Calculated properties

Crystal; System; Theory; Remark; Result
interstitial H in amorphous Ga-Zn oxide (Ga:Zn = 1:5); 150-atom sample no. 5; r2SCAN + transition-state theory; "a learned potential made the glass; the activation energy is too high, to judge by measurements"; log10 of the Arrhenius prefactor of the diffusivity in cm²/s for charge +1 between 100 and 400 °C -0.6
hydroxylated (0001) surface of wurtzite ZnO with 5.6 bridging OH groups per nm²; "surface Zn atom (bonded to 4 O; 1.4 Å below the adsorbate-free surface's top heavy atom) beside the adsorbed product of the step O-ZnEt* + OH → O-Zn(OH)* + Et (earlier: ZnEt2 binds at O-H and loses Et as C2H6), at a coverage of 0.92/nm²"; HSE06 ΔSCF on r2SCAN+rVV10 geometries; "its lab check passed, but had no case like this; the slab has an unscreened polarization field; the slab's own field lowers the top's lines by roughly 0.2 eV against the substrate's; its calibration, in a metal, may not carry over; the product may have lower forms"; Zn 2p3/2 binding energy (referenced to the vacuum level of the adsorbate-free surface, calibrated to one measured line) 1024.84 eV